First-principles data

With HISS, we obtain for one Cl atom replacing one O atom in a-InGaZnO4 at a reduced density of 5.24 g/cm³ (O site originally coordinated by Ga (1.82 Å) and two In (2.15 and 2.19 Å)) (remark: a learned potential made the glass; not checked against measurements; one site in one model; includes a lasting rearrangement of the glass) a transition level below conduction band (+1/-1) of -0.29 eV.